At the PBEsol on r²SCAN+rVV10 geometries level, a free-standing (101) film of 6 cation layers cut from tetragonal (P42/nmc) Hf0.5Zr0.5O2 (indexed on a 3.6 × 3.6 × 5.2 Å cell, Hf and Zr in alternate planes, bare, doped with 2 Lu for Hf and 1 O vacancy per 45 Å² cell, dopants in the outermost cation layer) (remark: the same calculation in r2SCAN+rVV10 missed its lab check; the doped film is only metastable; the doped film is only metastable with the dopants in the middle; includes a rearrangement of a face with the dopants in the middle) shows an E(Lu at site) − E(Lu at mid-film), negative if favorable of -0.389 eV per Lu.